Simulation summary

crystal & symmetry & system & expt. & theory & result \\
\hline
CdZnTe2 & P3m1, trigonal & uniaxial strain ε = -0.75% along [11-20] & - & PBEsol & lattice parameter a 4.412 Å; c 7.313 Å; crystallographic density Dx 5.864 g/cc; mean nearest-neighbour distance 2.670 Å; minimum first-shell distance around Te 2.627 Å; maximum distance from Te to its first-shell neighbors 2.789 Å \\
InGa2AlO6 & R3, rhombohedral & biaxial ε∥ = -1.2%, (0001) plane & - & HSE06@PBE & calculated minimum vertical band gap 4.656 eV \\
SnGeSi4O12 & C2, monoclinic & biaxial ε∥ = -1.6%, (001) plane & - & SevenNet-l3i5 (machine-learned potential) & V/N 13.8 Å³/atom \\
MnS & I-4m2, tetragonal & biaxial ε∥ = -1%, (001) plane & unstrained MnS (α, Fm-3m): ordered moment = 5 μB (for Mn, low temperature, neutron diffraction) & PBE & maximum atom-resolved spin moment 3.848 Bohr magnetons; elastic strain energy 0.765 meV per atom; mean biaxial stress (tension positive) -0.624 GPa \\